Computed values

## Ga4Fe4N (space group I4/mmm)
r²SCAN results
remark: doubtful: it includes the strain energy of another functional's geometry
excess enthalpy over a mechanical mixture of I4/mmm Fe₈N and I4/mmm Ga₈N: 231.2 meV/atom